Computed values

Calculations on gaseous Mo(OOH)I3 with PBE0-D3(BJ)//ωB97X-D3(BJ) (remark: the singlet is spin-contaminated, so the true gap may be twice this) yield a singlet–triplet splitting E(S) − E(T) of 32.5 kJ mol⁻¹. With LC-ωPBE-D3(BJ)/SMD//B3LYP-D4 with no outer waters, we obtain for the aqueous equilibrium [Mn(H2O)6]³⁺ + NO3⁻ ⇌ [Mn(HNO3)(OH)(H2O)4]²⁺ + H2O (ligand, in any protonation state: nitrate) (remark: the same calculation in ωB97M-V/SMD missed its lab check; the method's mean absolute error on like measurements is 10.4 log units) a log10 of the stability constant at 25 °C of 4.4. With optB88-vdW//rev-vdW-DF2, we obtain for Cp adsorbed on Si-terminated TaSi2(10-12) precovered with 15.7 Si per nm² (surface cell area 1.53 nm²) (remark: the same calculation in rev-vdW-DF2 missed its lab check on clean surfaces; the layer has a lower arrangement that the search missed; the layer is metastable) an E_f (vs. CH4(g), H2(g)) of 4.47 eV and an E_ads − E_ads(clean surface), positive if weaker of -0.72 eV. With r2SCAN molecular dynamics, we obtain for one impact of a neutral 25 eV Xe atom on free h-BN monolayer in vacuum (incident along the normal, on a line that passes 0.71 Å from B at the top and 0.73 Å from N at the top, slab at 0 K, at the moment of the greatest force on the projectile) (remark: one trajectory, not a mean) a total force on the impinging particle of 15.9 eV/Å, a projectile–B nearest-neighbor distance of 1.95 Å, a projectile depth coordinate measured from the host's highest atom (positive into the solid) of -1.49 Å and a kinetic energy of the projectile of 12.42 eV.